[binary-encounter-Bethe (BEB) theory on G0W0 levels//ωB97X-D3(BJ)] gaseous SiMe3(NHtBu), name: (tert-butylamino)trimethylsilane (remark: not checked against measurements): total electron-impact ionization cross section at 10 eV = 0.217 Å², total electron-impact ionization cross section at 12 eV = 0.850 Å², total electron-impact ionization cross section at 15 eV = 3.49 Å², total electron-impact ionization cross section at 20 eV = 9.97 Å², total electron-impact ionization cross section at 30 eV = 19.1 Å², total electron-impact ionization cross section at 50 eV = 26.3 Å²
[binary-encounter-Bethe (BEB) theory on G0W0 levels//ωB97X-D3(BJ)] gaseous GaMe2(nPr), name: dimethyl(propyl)gallium (remark: not checked against measurements): total electron-impact ionization cross section at 10 eV = 0.134 Å², total electron-impact ionization cross section at 12 eV = 0.690 Å², total electron-impact ionization cross section at 15 eV = 2.66 Å², total electron-impact ionization cross section at 20 eV = 7.09 Å², total electron-impact ionization cross section at 30 eV = 13.2 Å², total electron-impact ionization cross section at 50 eV = 18.0 Å²
[binary-encounter-Bethe (BEB) theory on G0W0 levels//ωB97X-D3(BJ)] gaseous PdH, name: palladium monohydride (remark: not checked against measurements): total electron-impact ionization cross section at 10 eV = 0.232 Å², total electron-impact ionization cross section at 12 eV = 1.02 Å², total electron-impact ionization cross section at 15 eV = 2.30 Å², total electron-impact ionization cross section at 20 eV = 3.97 Å², total electron-impact ionization cross section at 30 eV = 5.93 Å², total electron-impact ionization cross section at 50 eV = 7.34 Å²
[binary-encounter-Bethe (BEB) theory on G0W0 levels//ωB97X-D3(BJ)] gaseous Si(SiH3)F2, name: difluoro(silyl)silicon (remark: not checked against measurements): total electron-impact ionization cross section at 10 eV = 0.124 Å², total electron-impact ionization cross section at 12 eV = 0.333 Å², total electron-impact ionization cross section at 15 eV = 1.12 Å², total electron-impact ionization cross section at 20 eV = 3.09 Å², total electron-impact ionization cross section at 30 eV = 6.23 Å², total electron-impact ionization cross section at 50 eV = 8.71 Å²
[binary-encounter-Bethe (BEB) theory on G0W0 levels//ωB97X-D3(BJ)] gaseous MoCl3(NH2), name: amidotrichloromolybdenum (remark: not checked against measurements): total electron-impact ionization cross section at 10 eV = 0.166 Å², total electron-impact ionization cross section at 12 eV = 0.607 Å², total electron-impact ionization cross section at 15 eV = 3.10 Å², total electron-impact ionization cross section at 20 eV = 7.55 Å², total electron-impact ionization cross section at 30 eV = 13.2 Å², total electron-impact ionization cross section at 50 eV = 17.6 Å²
[binary-encounter-Bethe (BEB) theory on G0W0 levels//ωB97X-D3(BJ)] gaseous MoO2(NEt2), name: (diethylamido)dioxomolybdenum (remark: not checked against measurements): total electron-impact ionization cross section at 10 eV = 0.163 Å², total electron-impact ionization cross section at 12 eV = 0.736 Å², total electron-impact ionization cross section at 15 eV = 2.72 Å², total electron-impact ionization cross section at 20 eV = 7.32 Å², total electron-impact ionization cross section at 30 eV = 14.1 Å², total electron-impact ionization cross section at 50 eV = 20.0 Å²
[binary-encounter-Bethe (BEB) theory on G0W0 levels//ωB97X-D3(BJ)] gaseous MoBr2(CO)2, name: dibromodicarbonylmolybdenum (remark: not checked against measurements): total electron-impact ionization cross section at 10 eV = 0.301 Å², total electron-impact ionization cross section at 12 eV = 1.35 Å², total electron-impact ionization cross section at 15 eV = 4.12 Å², total electron-impact ionization cross section at 20 eV = 8.46 Å², total electron-impact ionization cross section at 30 eV = 14.4 Å², total electron-impact ionization cross section at 50 eV = 18.8 Å²
[binary-encounter-Bethe (BEB) theory on G0W0 levels//ωB97X-D3(BJ)] gaseous Sn(OAc)2, name: bis(acetato)tin (remark: not checked against measurements): total electron-impact ionization cross section at 10 eV = 0.0925 Å², total electron-impact ionization cross section at 12 eV = 0.599 Å², total electron-impact ionization cross section at 15 eV = 2.16 Å², total electron-impact ionization cross section at 20 eV = 6.09 Å², total electron-impact ionization cross section at 30 eV = 12.2 Å², total electron-impact ionization cross section at 50 eV = 17.7 Å²
[binary-encounter-Bethe (BEB) theory on G0W0 levels//ωB97X-D3(BJ)] gaseous RuCl3, name: ruthenium trichloride (remark: not checked against measurements): total electron-impact ionization cross section at 10 eV = 0.00698 Å², total electron-impact ionization cross section at 12 eV = 0.341 Å², total electron-impact ionization cross section at 15 eV = 2.33 Å², total electron-impact ionization cross section at 20 eV = 6.15 Å², total electron-impact ionization cross section at 30 eV = 11.0 Å², total electron-impact ionization cross section at 50 eV = 14.7 Å²
[binary-encounter-Bethe (BEB) theory on G0W0 levels//ωB97X-D3(BJ)] gaseous SiHBrI2, name: bromodiiodosilane (remark: not checked against measurements): total electron-impact ionization cross section at 10 eV = 0.0232 Å², total electron-impact ionization cross section at 12 eV = 1.55 Å², total electron-impact ionization cross section at 15 eV = 4.96 Å², total electron-impact ionization cross section at 20 eV = 9.83 Å², total electron-impact ionization cross section at 30 eV = 15.5 Å², total electron-impact ionization cross section at 50 eV = 18.6 Å²
[binary-encounter-Bethe (BEB) theory on G0W0 levels//ωB97X-D3(BJ)] gaseous AlF, name: aluminium monofluoride (remark: not checked against measurements): total electron-impact ionization cross section at 10 eV = 0.0639 Å², total electron-impact ionization cross section at 12 eV = 0.495 Å², total electron-impact ionization cross section at 15 eV = 1.07 Å², total electron-impact ionization cross section at 20 eV = 2.09 Å², total electron-impact ionization cross section at 30 eV = 3.32 Å², total electron-impact ionization cross section at 50 eV = 4.16 Å²
[binary-encounter-Bethe (BEB) theory on G0W0 levels//ωB97X-D3(BJ)] gaseous TiCpF2, name: (cyclopentadienyl)difluorotitanium (remark: not checked against measurements): total electron-impact ionization cross section at 10 eV = 0.159 Å², total electron-impact ionization cross section at 12 eV = 0.785 Å², total electron-impact ionization cross section at 15 eV = 1.98 Å², total electron-impact ionization cross section at 20 eV = 5.33 Å², total electron-impact ionization cross section at 30 eV = 10.5 Å², total electron-impact ionization cross section at 50 eV = 15.3 Å²
[binary-encounter-Bethe (BEB) theory on G0W0 levels//ωB97X-D3(BJ)] gaseous Mo(NtBu)2(OH)2, name: bis(tert-butylimido)dihydroxomolybdenum (remark: not checked against measurements): total electron-impact ionization cross section at 10 eV = 0.307 Å², total electron-impact ionization cross section at 12 eV = 1.32 Å², total electron-impact ionization cross section at 15 eV = 4.95 Å², total electron-impact ionization cross section at 20 eV = 13.2 Å², total electron-impact ionization cross section at 30 eV = 24.9 Å², total electron-impact ionization cross section at 50 eV = 34.7 Å²
[binary-encounter-Bethe (BEB) theory on G0W0 levels//ωB97X-D3(BJ)] gaseous Pd(allyl)F, name: (allyl)fluoropalladium (remark: not checked against measurements): total electron-impact ionization cross section at 10 eV = 0.0811 Å², total electron-impact ionization cross section at 12 eV = 0.692 Å², total electron-impact ionization cross section at 15 eV = 2.29 Å², total electron-impact ionization cross section at 20 eV = 5.33 Å², total electron-impact ionization cross section at 30 eV = 9.87 Å², total electron-impact ionization cross section at 50 eV = 13.9 Å²
[binary-encounter-Bethe (BEB) theory on Hartree-Fock orbitals with an ωB97M-V threshold] gaseous FeI(CO), name: carbonyliodoiron (remark: not checked against measurements): total electron-impact ionization cross section at 10 eV = 0.252 Å², total electron-impact ionization cross section at 12 eV = 1.23 Å²
[binary-encounter-Bethe (BEB) theory on G0W0 levels//ωB97X-D3(BJ)] gaseous CuMe, name: methylcopper (remark: not checked against measurements): total electron-impact ionization cross section at 10 eV = 0.148 Å², total electron-impact ionization cross section at 12 eV = 0.597 Å², total electron-impact ionization cross section at 15 eV = 1.46 Å², total electron-impact ionization cross section at 20 eV = 2.92 Å², total electron-impact ionization cross section at 30 eV = 4.96 Å², total electron-impact ionization cross section at 50 eV = 6.79 Å²
[binary-encounter-Bethe (BEB) theory on G0W0 levels//ωB97X-D3(BJ)] gaseous GeCl3, name: trichlorogermyl radical (remark: not checked against measurements): total electron-impact ionization cross section at 10 eV = 0.0110 Å², total electron-impact ionization cross section at 12 eV = 0.185 Å², total electron-impact ionization cross section at 15 eV = 1.87 Å², total electron-impact ionization cross section at 20 eV = 5.28 Å², total electron-impact ionization cross section at 30 eV = 9.68 Å², total electron-impact ionization cross section at 50 eV = 12.9 Å²
[binary-encounter-Bethe (BEB) theory on Hartree-Fock orbitals with an ωB97M-V threshold] gaseous BMe3(OMe2), name: (dimethyl ether)trimethylboron (remark: not checked against measurements): total electron-impact ionization cross section at 10 eV = 0.0697 Å², total electron-impact ionization cross section at 12 eV = 0.636 Å², total electron-impact ionization cross section at 15 eV = 2.03 Å², total electron-impact ionization cross section at 20 eV = 6.05 Å², total electron-impact ionization cross section at 30 eV = 12.2 Å², total electron-impact ionization cross section at 50 eV = 17.3 Å²
[binary-encounter-Bethe (BEB) theory on Hartree-Fock orbitals with an ωB97M-V threshold] gaseous SiCl3(hmds), name: (bis(trimethylsilyl)amino)trichlorosilane (remark: not checked against measurements): total electron-impact ionization cross section at 10 eV = 0.0864 Å², total electron-impact ionization cross section at 12 eV = 0.409 Å², total electron-impact ionization cross section at 15 eV = 3.05 Å², total electron-impact ionization cross section at 20 eV = 11.4 Å², total electron-impact ionization cross section at 30 eV = 23.6 Å², total electron-impact ionization cross section at 50 eV = 33.6 Å²
[binary-encounter-Bethe (BEB) theory on G0W0 levels//ωB97X-D3(BJ)] gaseous ZnEt2(NMe3), name: diethyl(trimethylamine)zinc (remark: not checked against measurements): total electron-impact ionization cross section at 10 eV = 0.560 Å², total electron-impact ionization cross section at 12 eV = 1.41 Å², total electron-impact ionization cross section at 15 eV = 4.05 Å², total electron-impact ionization cross section at 20 eV = 9.82 Å², total electron-impact ionization cross section at 30 eV = 18.4 Å², total electron-impact ionization cross section at 50 eV = 25.6 Å²
[binary-encounter-Bethe (BEB) theory on G0W0 levels//ωB97X-D3(BJ)] gaseous SbCl2(SMe), name: dichloro(methanethiolato)antimony (remark: not checked against measurements): total electron-impact ionization cross section at 10 eV = 0.0568 Å², total electron-impact ionization cross section at 12 eV = 0.917 Å², total electron-impact ionization cross section at 15 eV = 3.57 Å², total electron-impact ionization cross section at 20 eV = 8.17 Å², total electron-impact ionization cross section at 30 eV = 14.1 Å², total electron-impact ionization cross section at 50 eV = 18.1 Å²
[binary-encounter-Bethe (BEB) theory on G0W0 levels//ωB97X-D3(BJ)] gaseous WO2H, name: hydridodioxotungsten (remark: not checked against measurements): total electron-impact ionization cross section at 10 eV = 0.0414 Å², total electron-impact ionization cross section at 12 eV = 0.196 Å², total electron-impact ionization cross section at 15 eV = 1.02 Å², total electron-impact ionization cross section at 20 eV = 2.93 Å², total electron-impact ionization cross section at 30 eV = 5.43 Å², total electron-impact ionization cross section at 50 eV = 7.57 Å²
[binary-encounter-Bethe (BEB) theory on G0W0 levels//ωB97X-D3(BJ)] gaseous S2, name: disulfur (remark: not checked against measurements): total electron-impact ionization cross section at 10 eV = 0.0783 Å², total electron-impact ionization cross section at 12 eV = 0.475 Å², total electron-impact ionization cross section at 15 eV = 1.59 Å², total electron-impact ionization cross section at 20 eV = 3.42 Å², total electron-impact ionization cross section at 30 eV = 5.76 Å², total electron-impact ionization cross section at 50 eV = 7.28 Å²
[binary-encounter-Bethe (BEB) theory on G0W0 levels//ωB97X-D3(BJ)] gaseous Hthd, name: 2,2,6,6-tetramethyl-3,5-heptanedione (enol) (remark: not checked against measurements): total electron-impact ionization cross section at 10 eV = 0.198 Å², total electron-impact ionization cross section at 12 eV = 0.722 Å², total electron-impact ionization cross section at 15 eV = 3.46 Å², total electron-impact ionization cross section at 20 eV = 10.6 Å², total electron-impact ionization cross section at 30 eV = 21.3 Å², total electron-impact ionization cross section at 50 eV = 30.5 Å²